Simulation summary

We ran DFT-r2SCAN on orthorhombic intermetallic Fe4Ni (Fmmm) and found that its closest Fe–Ni contact distance is 2.43 angstrom and its shortest Fe–Fe distance is 2.47 angstrom.

We ran DFT-r2SCAN on GdCl3 (P63/m) and found that its closest Gd–Cl contact distance is 2.82 angstrom.

When tetragonal intermetallic BaAgIn6 (P4/mmm) is calculated with DFT-r2SCAN, the shortest In–In distance is 2.80 angstrom, the closest Ag–In contact distance is 2.91 angstrom and the closest Ba–In contact distance is 3.80 angstrom.

When monoclinic Cu2PdTe2Se (C2/m) is calculated with DFT-r2SCAN, the closest Cu–Se contact distance is 2.40 angstrom, the closest Cu–Te contact distance is 2.53 angstrom and the closest Pd–Se contact distance is 2.53 angstrom.